First-principles data

At the PBEsol level, Ti4SiB7 in Cmcm shows a theoretical bandgap of 0.0 eV.
At the an optimally tuned hybrid with spin-orbit coupling level, CuIn3Se5 in P1 shows a theoretical bandgap of 1.4 eV. Experimentally, CuIn3Se5 (ordered vacancy compound) has a band gap of 1.21 eV.
According to r2SCAN, Sc2TaN2 in P4/nmm has a theoretical bandgap of 0.0 eV.
According to HSE06, LuBiSc2(BO3)4 in P1 has a theoretical bandgap of 5.4 eV.
At the HSE06 level, dicalcium stannide (Ca2Sn) in P-62m shows a theoretical bandgap of 0.3 eV. In the lab, Ca2Sn (PbCl2 type, Pnma) shows a band gap of 0.9 eV.
At the r²SCAN+rVV10 level, CuTe2O4I in Pca21 shows a theoretical bandgap of 1.5 eV.
According to HSE06, SrTi3O7 in Cm has a theoretical bandgap of 3.7 eV.
According to r²SCAN+rVV10, Ti13W2O32 in C2 has a theoretical bandgap of 1.5 eV.